Q: What does r²SCAN give for AlSn3Cu2 (Fmm2) (-3.6% uniaxial strain along [010], other dimensions held) (remark: without LO-TO splitting)?
A: The highest Γ-point phonon frequency is 207 cm^-1.

Q: What does r²SCAN give for Cu2GeSeTe2 (No. 8)?
A: The DOS within ~0.4 eV of E_F is 0.266 states/eV per atom.

Task: estimate the LDA result for TaInO2 (No. 166).
Answer: volume 13.8 Å³/atom

Q: What does r²SCAN give for TiS (P63/mmc) (+3% shear strain between [11-20] and [1-100]) (remark: without LO-TO splitting)?
A: The highest Γ-point phonon frequency is 346 cm^-1.

Task: estimate the HSE result for Sr2AgGa (No. 225).
Answer: DOS within ~0.2 eV of E_F 0.652 states/eV per atom and average Fermi velocity 5.372 10⁵ m/s

Task: estimate the HISS result for ScAuCu (P4/mmm).
Answer: theoretical VBM–CBM gap 0.00 eV

Task: estimate the GGA-PBEsol result for NiAu2In4 (No. 166).
Answer: softest optical mode frequency at q = 0 (negative if unstable) 55.91 cm^-1

Q: What does GGA-PBEsol give for TiRhAl5 (No. 123)?
A: The softest optical mode frequency at q = 0 (negative if unstable) is 163.6 cm^-1.